First-principles data

According to LDA, a sheet of MnP2SnSe4S2 (remark: doubtful: the cell and its end members may not have kept one structure) has an alloy formation energy referenced to the corresponding MnP<sub>2</sub>SnS<sub>6</sub> and MnP<sub>2</sub>SnSe<sub>6</sub> sheets of 1.354 meV/atom.